PBEsol gives V_Cu^{×} (site 6 of 6) in Mg3Cu8In in Cm (36-atom host supercell) a DOS within ~0.4 eV of E_F of 0.388 states/eV per atom.
HSE06 predicts that a (110) slab of ordered PbS0.2Se0.8 in I4/m (13.6 Å thick film) has a calculated E_g (direct) of 1.520 eV.